Simulation summary

| Crystal | Space group | Theory | Result |
|---|---|---|---|
| BiSb$_{3}$Se$_{4}$Te$_{2}$ | No. 6 | PET-OMat-S+D3(BJ) (machine-learned potential) | E$_{f}$ -0.23 eV/atom |
| LaAu2ZnGa | I-4m2 | PBEsol | mean atomic volume 20.5 Å³/atom |